{"compound": "La4Y2Ge3Se3", "space_group": "C2/m", "method": "PET-OMat-S (machine-learned potential)", "shear modulus (Hill average) [GPa]": 32.46, "Young's modulus (Hill average) [GPa]": 82.42, "Poisson's ratio (Hill average)": 0.270, "longitudinal speed of sound in a polycrystal [km/s]": 4.211, "transverse speed of sound in a polycrystal [km/s]": 2.365, "elastic Debye temperature [K]": 257.0}
{"compound": "LuAu2Sn", "space_group": "Fm-3m", "method": "MACE-MPA-0 (machine-learned potential)", "shear modulus (Hill average) [GPa]": 15.13, "Young's modulus (Hill average) [GPa]": 43.10, "elastic constant C11 [GPa]": 102.6, "elastic constant C12 [GPa]": 91.45, "elastic constant C44 [GPa]": 28.70, "highest zone-centre vibration of the computed cell [cm⁻¹]": 107.4}
{"compound": "Ta4GaB", "space_group": "P4/mcc", "method": "PET-OMAD-S (machine-learned potential)", "shear modulus (Hill average) [GPa]": 113.0, "Young's modulus (Hill average) [GPa]": 284.4, "elastic constant C11 [GPa]": 315.8, "elastic constant C12 [GPa]": 128.3, "elastic constant C13 [GPa]": 138.7, "elastic constant C33 [GPa]": 324.1}
{"compound": "Fe5PtPd3Ni", "space_group": "P4mm", "method": "EAM (force field)", "shear modulus (Hill average) [GPa]": 54.03, "Young's modulus (Hill average) [GPa]": 146.8, "elastic constant C11 [GPa]": 255.2, "elastic constant C12 [GPa]": 109.7, "elastic constant C13 [GPa]": 160.3, "elastic constant C33 [GPa]": 192.1}